Formula; Space group; Method; Result
Tl2SrHgBr6; R3; r²SCAN+rVV10; "principal EFG component V_zz at the Sr site 2.13 ×10²¹ V/m²; asymmetry parameter of the electric field gradient at Sr 0.00; magnitude of e²qQ/h at the Sr site 15.7 MHz; highest NQR transition frequency for Sr 2.62 MHz"
NbB; Pnma; r2SCAN meta-GGA; "principal EFG component V_zz at the Nb site 2.40 ×10²¹ V/m²; asymmetry parameter of the electric field gradient at Nb 0.63; magnitude of e²qQ/h at the Nb site 18.6 MHz; highest NQR transition frequency for Nb 3.00 MHz; principal EFG component V_zz at the B site -0.38 ×10²¹ V/m²; asymmetry parameter of the electric field gradient at B 0.65"
Ti4GeSiN2; P-6m2; r2SCAN meta-GGA; "principal EFG component V_zz at the Ge site -19.5 ×10²¹ V/m²; asymmetry parameter of the electric field gradient at Ge 0.00; magnitude of e²qQ/h at the Ge site 92.4 MHz; highest NQR transition frequency for Ge 15.4 MHz; principal EFG component V_zz at the Si site -7.82 ×10²¹ V/m²; asymmetry parameter of the electric field gradient at Si 0.00"
InAgTi; Cmcm; r2SCAN meta-GGA; "principal EFG component V_zz at the Ti site 0.48 ×10²¹ V/m²; asymmetry parameter of the electric field gradient at Ti 0.41; magnitude of e²qQ/h at the Ti site 2.89 MHz; highest NQR transition frequency for Ti 0.609 MHz; principal EFG component V_zz at the Ag site 0.95 ×10²¹ V/m²; asymmetry parameter of the electric field gradient at Ag 0.26"
MgNiRh2N; P4/mmm; r2SCAN meta-GGA; "principal EFG component V_zz at the Mg site -0.66 ×10²¹ V/m²; asymmetry parameter of the electric field gradient at Mg 0.00; magnitude of e²qQ/h at the Mg site 3.15 MHz; highest NQR transition frequency for Mg 0.946 MHz; principal EFG component V_zz at the Ni site 6.99 ×10²¹ V/m²; asymmetry parameter of the electric field gradient at Ni 0.00"
RbZn2P3O10; C2/c; r2SCAN meta-GGA; "principal EFG component V_zz at the Rb site 2.85 ×10²¹ V/m²; asymmetry parameter of the electric field gradient at Rb 0.74; magnitude of e²qQ/h at the Rb site 9.21 MHz; highest NQR transition frequency for Rb 5.00 MHz; principal EFG component V_zz at the Zn site 3.47 ×10²¹ V/m²; asymmetry parameter of the electric field gradient at Zn 0.43"
NaHI2O6; C2/c; r2SCAN meta-GGA; "principal EFG component V_zz at the Na site -0.93 ×10²¹ V/m²; asymmetry parameter of the electric field gradient at Na 0.96; magnitude of e²qQ/h at the Na site 2.33 MHz; highest NQR transition frequency for Na 1.33 MHz; principal EFG component V_zz at the H site 0.59 ×10²¹ V/m²; asymmetry parameter of the electric field gradient at H 0.20"
C14H13N3O4S; P-1; r²SCAN+rVV10; "principal EFG component V_zz at the S site 4.97 ×10²¹ V/m²; asymmetry parameter of the electric field gradient at S 0.05; magnitude of e²qQ/h at the S site 8.34 MHz; highest NQR transition frequency for S 4.17 MHz"